At the r2SCAN with HSE06 band edges level, Li on Ga's site in LiGaSi2O6 [C2/c] (remark: The perfect crystal gains by a distortion that a defect or a carrier set off in another calculation, so it is probably unstable at 0 K, and these numbers are for the undistorted form) shows an emission linewidth at 300 K for electron capture by the -1 charge state of 0.80 eV. At the r2SCAN level, the Ta-H pair (Ta(Hf)–H(i)) in ordered Hf0.5Zr0.5O2 [Pc] (ordered alloy structure) (remark: some electrons of Ta_Hf–H_i(-3) may be the host's own) shows a (-2/-3) level relative to the valence band maximum of 4.35 eV.